r2SCAN+rVV10 predicts that a surface O atom (bonded to 2 Al, and to Al of the adsorbate; 0.2 Å above the adsorbate-free surface's top heavy atom) beside intact adsorbed AlCl3 on clean amorphous Al2O3 surface (coverage 0.90 × 10¹⁴ cm⁻²) (remark: one small patch, and a learned potential made the glass; partly dissociated, with a bond stretched by over 18%; a bond of the surface opens) has a d_min(O–Al) of 1.77 Å, a largest bond length d(O–Al) of 1.87 Å and an O(surface)-Al(adsorbate) bond distance of 1.86 Å.